Calculated properties

HSE06 predicts that fergusonite LuNbO4 (C2/c) has a minimum atomic pair distance r_min of 1.842 Å.

vdW-DF predicts that the (112̄0) CaScCu₂Ga₂ surface (P3̄m1) (6.4 Å film) has a workfunction of 3.59 eV.

LDA predicts that the (101̄0) ZrRh₃Ge₂ surface (P6₃/mmc) (7.3 Å film) has a workfunction of 4.95 eV.

r²SCAN gives the (010) surface of PbHfO3 (P21/m) (8.6 Å film) an ionisation energy of 5.45 eV.

HSE12s predicts that the (0001) Mg₆Ir₂Ag surface (P3̄m1) (8.5 Å film) has a workfunction of 3.24 eV.

LDA predicts that a sheet of YHSe₂ (P2₁/m) (1 layer) has a calculated minimum direct band gap of 2.066 eV.

MVS gives the (110) surface of CaMgLa2 (P4/mmm) (11.3 Å film) a density of states N(E) averaged over approximately EF ± 0.2 eV of 0.905 states/eV per atom.

evGW0@r2SCAN gives SrLa₂RuO₆ (R3̄) a calculated gap between the highest occupied and lowest unoccupied levels of 1.606 eV.

HSE06 gives Lu₆Al₂N (Fm3̄m) a mean atomic volume of 22.8 Å^3/atom.

OFR2 predicts that Sc₂NbB₆ (P6/mmm) has a density of states N(E) averaged over approximately EF ± 0.4 eV of 0.179 states/eV per atom.

WC predicts that the (100) Pd₂AuAg₂In₂ surface (C2/m) (9.1 Å film) has a density of states N(E) averaged over approximately EF ± 0.2 eV of 0.408 states/eV per atom.

PET-OMat-S (machine-learned potential) gives Ta₃B₂ (P4/mbm) a ΔEf of -0.67 eV atom⁻¹.

r²SCAN gives the (10-11) surface of Li2NbF6 (P-31m) (12.5 Å film) a workfunction of 3.94 eV.

r²SCAN predicts that Si at the In position (Si_In) in ordered In₀.₅Al₁.₅NP (Pm) (1 in 4) has a calculated widest gap in the density of states around EF of 0.703 eV and a calculated gap between the highest occupied and lowest unoccupied levels of 0.000 eV.

PBEsol gives Zr₂BTe (P6₃/mmc) a mean atomic volume of 18.7 Å^3/atom.

PBEsol gives Bi at the W position (Bi_W) in tetragonal WO₃ (P4/ncc) (1 in 8) a substitutional energy of 7.88 eV.

PBEsol predicts that the (110) Hf₅Zn₃ surface (P4/mmm) (11.3 Å film) has a calculated bandgap energy of 0.00 eV.

r²SCAN predicts that a (001) film of Sc₂Ti₂CBi₂ (about 15 Å thick (on the ordered crystal's own axes)) has a density of states N(E) averaged over approximately EF ± 0.2 eV of 0.663 states/eV per atom.

PBEsol gives Ir at the Ru position (Ir_Ru) in RuTlF₆ (R3̄) (1 in 4) (remark: doubtful) a total spin magnetic moment of the cell of 7 μ_B and a largest atomic spin magnetic moment of 1.712 μ_B.

PBEsol+SOC gives CuAgB₂F₁₀ (P4) a density of states N(E) averaged over approximately EF ± 0.4 eV of 0.330 states/eV per atom, a largest atomic spin magnetic moment of 0.706 μ_B and a maximum absolute site-resolved orbital moment m_orb of 0.104 μ_B.

HSE06 gives the (110) Bi₂Ge₂O₇ surface (C2/m) (17.0 Å film) an ionisation energy of 6.95 eV.

PET-OMat-S (machine-learned potential) gives ordered Ta₀.₅Nb₁.₅C (Pmc2₁) a bulk modulus of 233 GPa.

DD-RSH-CAM gives Te at the Mg position (Te_Mg) (site 2 of 2) in Mg₃V₂O₈ (Cmce) (1 in 6) a total spin magnetic moment of the cell of 2 μ_B and a largest atomic spin magnetic moment of 0.983 μ_B.

PBEsol predicts that the (100) Au₂Cu₂Sn surface (P4/mbm) (3.5 Å film) (remark: doubtful) has a density of states N(E) averaged over approximately EF ± 0.2 eV of 0.371 states/eV per atom.

HSE06 gives Pt substituting for Rh in Rh2PdSb (I4/mmm) (1 in 16) a density of states N(E) averaged over approximately EF ± 0.4 eV of 0.596 states/eV per atom.

LDA predicts that a (001) film of IrGeSe (about 14 Å thick (on the ordered crystal's own axes), with S for the outermost Se) has a calculated bandgap energy of 0.00 eV.

r²SCAN predicts that a neutral Ru-on-Na antisite defect (Ru_Na) in NaSr₂RuO₆ (P2₁/c) (40-atom cell) has a total spin magnetic moment of the cell of 11 μ_B and a largest atomic spin magnetic moment of 1.684 μ_B.

PBEsol gives the (010) MnRh₃Pt surface (P2₁/m) (7.6 Å film) (remark: not the ground state) a density of states N(E) averaged over approximately EF ± 0.2 eV of 1.414 states/eV per atom, a spin polarisation in the vicinity of the Fermi level of 15.14 % and a largest atomic spin magnetic moment of 3.816 μ_B.

HSE12s gives the (010) CaZnAs surface (C2/m) (6.3 Å film) a calculated minimum direct band gap of 0.847 eV.

r2SCAN+D3(BJ)-ATM predicts that a neutral In-on-Pd antisite defect (In_Pd) (site 3 of 5) in ZrPd₁₄In (P4/mmm) (32-atom cell) has a density of states N(E) averaged over approximately EF ± 0.4 eV of 0.834 states/eV per atom.

HSE06 predicts that Pb at the Tl position (Pb_Tl) in HCuTlSeO₅ (P2₁/m) (1 in 4) (remark: not the ground state; doubtful) has a calculated widest gap in the density of states around EF of 2.231 eV.

HSE12s gives Ga at the Zn position (Ga_Zn) (site 2 of 3) in ordered SrZn₂In₀.₅Al₁.₅ (C222) (1 in 12) a density of states N(E) averaged over approximately EF ± 0.4 eV of 0.316 states/eV per atom.